{"formula": "monoclinic ordered Mg0.25Zn0.75F2", "sg": "Cm", "case": "electron carriers", "xc": "HSE06 with spin–orbit coupling", "thermopower S with 1e+18 carriers/cm³ at 600 K [uV/K]": -500, "thermopower S with 1e+19 carriers/cm³ at 600 K [uV/K]": -304, "thermopower S with 1e+20 carriers/cm³ at 600 K [uV/K]": -128}